Calculated properties

NiPS3 (C2/m) (+3% uniaxial strain along [100]) was studied in r2SCAN+rVV10, where its CBM effective mass equals 1.79 m₀.
C$_4$H$_6$Te$_2$ (Fdd2, No. 43) was studied in r2SCAN+D3(BJ) (remark: doubtful), where its CBM effective mass equals 1.76 m₀.